Task: estimate the mBEEF result for TeSe2 (C2) (at 2 GPa).
Answer: calculated band gap 0.53 eV

Task: estimate the r2SCAN+D3(BJ) result for monoclinic YHOSe (P2$_1$/m).
Answer: mean electronic relative permittivity 4.995 and long-wavelength refractive index (mean over directions) 2.235